Computed values

When L12 ZrIr3 (Pm-3m) is calculated with RPBE, the cell length a is 3.996 Å. In the lab, it shows a = 3.94 Å (L1_2).
We ran PBEsol on aluminum and found that its cell length a is 4.015 Å. In the lab, it shows a = 4.05 Å (99.5% purity).
We ran LDA on polar orthorhombic (Pca21) ZrO2 ((011) film at +2% biaxial strain) (remark: not checked against measurements) and found that its cell length a is 5.318 Å, its b is 5.018 Å and its c lattice parameter is 5.046 Å.
When rutile-type TiO2 ((100) film at 0% biaxial strain, space group I212121, the ideal rutile cell's axes) is calculated with PBEsol (remark: not checked against measurements; its symmetry isn't settled), the a-axis length is 4.593 Å, the lattice constant b is 4.593 Å, the unit cell parameter c is 2.939 Å and the formula-unit volume is 31.00 Å^3.